Calculated properties

* Mg2Cd3Se2Te3 in Imm2, (100) surface, 8.9 Å film: HSE06 (remark: doubtful: the cells may differ in a second way, such as a distortion that only some of them made, so their differences needn't come from the stated change) calculated E_gap 2.35 eV